Simulation summary

## the gas-phase dissociation HOI⁻ → OH⁻ + I
ωB97M-V//ωB97X-D3(BJ) results
remark: not checked against measurements
energy of dissociation at 0 K: 1.84 eV

## gas-phase dissociation SiH2(tBu)⁻ → SiH2 + tBu⁻
ωB97M-V//ωB97X-D3(BJ) results
remark: not checked against measurements
energy of dissociation at 0 K: 3.76 eV

## gas-phase dissociation MoCp(OH)⁻ → Mo(OH)⁻ + Cp
ωB97M-V//ωB97X-D3(BJ) results
remark: not checked against measurements
energy of dissociation at 0 K: 3.68 eV

## the gas-phase dissociation SeS2⁺ (rearranged) → SeS + S⁺
ωB97M-V//ωB97X-D3(BJ) results
remark: not checked against measurements
energy of dissociation at 0 K: 4.21 eV